Simulation summary

Calculations on Nb2W (I4/mmm) with SG4 yield a computed band gap of 0.0 eV.